DFT results

Q: What does HSE06 hybrid DFT give for monoclinic Be1 Hg4 Te5 in Cm?
A: The a-axis lattice constant is 14.88 Å, the b is 4.489 Å, the c is 11.04 Å, the D$_{calc}$ is 7.453 g/cc, the average distance from each atom to its closest neighbor is 2.681 Å and the angle between the a and c axes of the conventional cell is 118.9 deg.

Q: What does rev-vdW-DF2 give for germanium-site arsenic (next to 3 Ge and 1 Sn) in trigonal Ge3 Si4 Sn5 in P3m1 (on 1 of 9 sublattice sites) (remark: doubtful: it includes the strain energy of another functional's geometry)?
A: The energy of substitution is 0.23 eV.

Q: What does HSE06 hybrid DFT give for Sn substituting for Ge (site 3 of 3) in Sr2Pt3ZnGe4 in C222 (1 in 12) (remark: doubtful: it includes the strain energy of another functional's geometry)?
A: The energy of substitution is -0.17 eV.

Q: What does DFT (PBEsol) give for the (001) surface of FeCo2Al8 in Immm (15.9 Å film) (remark: not the ground state)?
A: The magnetic moment per atom is 0.05 Bohr magnetons per atom.

Q: What does DFT (PBEsol) give for tetragonal Ca4 Ga2 N1 in I4$_1$/amd?
A: The average volume per atom is 22.4 Å³/atom.

Q: What does r2SCAN meta-GGA give for the (10$\bar{1}$0) trigonal Al2 Cu1 Ru3 surface in P$\bar{3}$m1 (7.3 Å thick layer)?
A: The density of electronic states g(E) within roughly 0.2 eV on either side of the Fermi level is 0.678 states/eV per atom.

Q: What does HSE06 hybrid DFT give for the (11$\bar{2}$0) trigonal As1 Br6 Cd1 Tl1 surface in P312 (3.5 Å thick layer)?
A: The ionization potential is 6.92 eV.

Task: estimate the r2SCAN meta-GGA result for copper-site boron in tetragonal Ba1 Cu2 O2 in I4$_1$/amd (on 1 of 12 sublattice sites).
Answer: average distance from the dopant site to its 2 nearest neighbors 1.385 Å and relative variation of the volume per atom -1.234 %

Q: What does HSE06 hybrid DFT give for Rh substituting for Co in Ir7Co in Fm-3m (1 in 4) (remark: doubtful)?
A: The energy of substitution is 0.84 eV.

Task: estimate the r²SCAN+SOC result for bismuth-site arsenic in tetragonal Au4 Bi1 In1 Sb2 in I4/mmm (on 1 of 4 sublattice sites).
Answer: energy of substitution 0.06 eV

Q: What does r²SCAN+rVV10 give for Au substituting for Pd in MnFe5PtPd in Amm2 (1 in 4)?
A: The density of electronic states g(E) within roughly 0.4 eV on either side of the Fermi level is 0.633 states/eV per atom, the degree of spin polarisation around E$_F$ is -55.18 %, the total spin moment m$_s$ of the cell is 76.53 μ_B and the largest on-site spin moment is 3.823 μ_B.

Task: estimate the r2SCAN meta-GGA result for Ge substituting for Al (site 1 of 2) in In2GaAl3Sb6 in Pmm2 (1 in 6).
Answer: a-axis lattice constant 4.462 Å, b 13.42 Å, c 6.297 Å, average distance from the dopant site to its 4 nearest neighbors 2.748 Å and relative variation of the volume per atom 0.915 %

Q: What does WC give for sulfur-site antimony (site 5 of 5) in triclinic B2 S5 Sr2 in P1 (on 1 of 20 sublattice sites) (remark: doubtful: it includes the strain energy of another functional's geometry)?
A: The energy of substitution is 3.83 eV.

Q: What does AM05+SOC give for a substitutional scandium impurity in β-Co (on 1 of 27 sublattice sites) (remark: doubtful)?
A: The total spin moment m$_s$ of the cell is 39.56 μ_B.

Task: estimate the PBEsol+DMFT result for a neutral Fe vacancy (14-fold site) in FeCoAl in P3m1 (36-atom cell).
Answer: largest screened d-shell local moment in the paramagnetic phase 2.407 μ_B and maximum instantaneous local moment of a d shell 2.667 μ_B

Q: What does r²SCAN+SOC give for orthorhombic Hf1 Sc1 Zr2 in Pnma?
A: The density of electronic states g(E) within roughly 0.4 eV on either side of the Fermi level is 0.926 states/eV per atom.

Q: What does r2SCAN meta-GGA give for tetragonal As1 Cu1 Ga1 Pd4 in P4/mmm?
A: The a-axis lattice constant is 3.979 Å and the c is 6.653 Å.

Task: estimate the HISS result for tetragonal ordered Sr$_{0.8}$Ca$_{0.2}$S in I4/mmm.
Answer: computed E$_g$ 3.89 eV

Q: What does PET-OMat-S+D3(BJ) (machine-learned potential) give for Ga4P3Bi in P-43m?
A: The average volume per atom is 22.8 Å³/atom.

Q: What does r²SCAN+rVV10 give for tungsten-site gold in hP12-WB$_2$ (on 1 of 16 sublattice sites)?
A: The energy of substitution is 4.02 eV.

Q: What does DFT-LDA give for a (010) film of Mo4 Nb1 (film thickness ~9 Å, {110}-oriented with respect to the parent cubic axes, W in place of the outermost Mo)?
A: The WF is 4.65 eV.

Q: What does M11 give for Cs2RbNa15As6 in P31m?
A: The optical transition energy (median) is 7.716 eV.

Task: estimate the HSE06 hybrid DFT result for tin-site cadmium (10-fold site) in trigonal Au3 In3 Pd1 Sn2 in P3m1 (on 1 of 8 sublattice sites).
Answer: density of electronic states g(E) within roughly 0.4 eV on either side of the Fermi level 0.277 states/eV per atom

Task: estimate the DFT (PBEsol) result for monoclinic Au4 In1 Pd1 in C2/m (remark: without LO-TO splitting).
Answer: top zone-centre optical mode 154 cm⁻¹